second transition state in the aqueous cleavage of the Si-C bond of SiF3-CH2Cl (a cluster model of a low-k film, as made or after a plasma) by acid hydrolysis with H3O⁺, 3 further explicit waters, etchant at 1 mol/L, associative path; at this point: Si-O forms, Si-C breaks and H transfer by ωB97M-V/SMD//B3LYP-D4 => Si-C Wiberg bond order (bond to the leaving group) 0.37, partial charge on the central Si from IAO population analysis 2.01 e, IAO-derived partial atomic charge on the C being displaced -0.67 e